{"formula": "thermal atomic layer deposition of Mo on Mo(321) using MoOCl4, O2 and H2, pulsed in that order", "case": "doses: 10 Pa for 2 s then 100 Pa for 10 s then 100 Pa for 10 s, with 5 s purges", "xc": "a mean-field microkinetic model on RPBE//rev-vdW-DF2 (worse than guessing on published processes)", "remark": "this model missed its lab check; every site acts as a step edge in the model; saturation is unsure, as dense layers rebuild the surface; no growth of Mo, with solid Mo4O11 favoured; that may be false, as this functional puts deposition too far uphill", "net growth per cycle (GPC) of Mo at 100 °C [atoms/nm²]": 0.00, "net growth per cycle (GPC) of Mo at 200 °C [atoms/nm²]": 0.00, "net growth per cycle (GPC) of Mo at 300 °C [atoms/nm²]": 0.00, "net growth per cycle (GPC) of Mo at 400 °C [atoms/nm²]": 0.00}
{"formula": "thermal ALD of MoSi2 on Si-terminated tetragonal MoSi2(112) from MoOCl4, then Si2H6", "case": "doses: 10 Pa for 2 s then 100 Pa for 10 s, with 5 s purges", "xc": "a mean-field microkinetic model on r2SCAN+rVV10//rev-vdW-DF2 (worse than guessing on published processes)", "remark": "this model missed its lab check; some by-products' volatility is assumed; saturation is unsure, as dense layers rebuild the surface; no growth of MoSi2, with solid SiO2 favoured; that may be false, as this functional puts deposition too far uphill", "net growth per cycle (GPC) of Mo at 400 °C [atoms/nm²]": 0.00, "net growth per cycle (GPC) of Si at 400 °C [atoms/nm²]": 0.00}